Calculated properties

Within DFT (PBEsol), Ga4As3Sb in Amm2 (remark: without LO-TO splitting) is found to have a highest zone-center phonon frequency of 255 cm-1. Within DFT-LDA, rock-salt GeS in Fm-3m is found to have a shear modulus (Hill average) of 57.25 GPa, a Young's modulus (Hill average) of 137.3 GPa, an elastic constant C11 of 216.4 GPa, an elastic constant C12 of 5.87 GPa, an elastic constant C44 of 37.14 GPa and a Poisson's ratio (Hill average) of 0.199. monoclinic ordered GeSe0.8Te0.2 in C2/m, monoclinic (2 GPa) was studied in optB88-vdW (remark: doubtful: the gap is so narrow that the bands may be crossed or inverted), where its calculated band gap equals 0.05 eV. Ru4Ge3Si in R3 was studied in PET-MAD-S 1.6+D3(BJ) (machine-learned potential) (remark: without LO-TO splitting), where its highest zone-center phonon frequency equals 393 cm-1. Within HSEsol, ScInAl2N4 in P4/mmm is found to have a calculated smallest direct gap of 2.135 eV. Within MACE-MPA-0 (machine-learned potential), orthorhombic NbO2 (niobium(IV) oxide) in Pbca, orthorhombic ((001)-plane biaxial strain: +2%, cell clamped out of plane) is found to have an energy relative to the unstrained cell of 11.75 meV/atom and a mean in-plane stress, positive in tension of 8.042 GPa. Within PBEsol+U, rutile nickel difluoride (+0.8% uniaxial deformation along [110]) is found to have a largest spin moment on one atom of 1.823 μB. Experiment gives unstrained NiF2 (rutile, P42/mnm) an ordered moment of 2 μB (for Ni). Within DFT (PBE), orthorhombic MnTa in Pmmn, orthorhombic (remark: not the ground state) is found to have a density of 12.44 g/cm³, a lattice constant a of 2.713 Å, a lattice constant b of 4.573 Å and a mean distance from the Mn site to its 12 nearest neighbours of 2.811 Å. Within PET-OMAD-S (machine-learned potential), orthorhombic NbTaSiGe in Pmm2, orthorhombic (16 GPa) is found to have a volume of 14.9 Å³/atom. Within DFT (PBE), Ni (nickel) is found to have a net magnetic moment of 0.58 μB/atom. Measurements on it find a saturation moment per atom of 0.6 μB (bulk value). orthorhombic PdNiGeSi in Pmc21, orthorhombic (-2.4% uniaxial deformation along [100]) was studied in DFT (PBE), where its density of states within about 0.2 eV of the Fermi level equals 0.262 states/eV per atom. Within MACE-MPA-0 (machine-learned potential), monoclinic Co3NiCu4 in C2, monoclinic (under biaxial strain of +0.5% in the (100) plane) is found to have an energy relative to the unstrained cell of 0.606 meV/atom and a mean in-plane stress, positive in tension of 1.675 GPa.